1. Ru<sub>3</sub>Ir<sub>5</sub> (Amm2): DFT-PBEsol volume per atom 13.8 Å^3/atom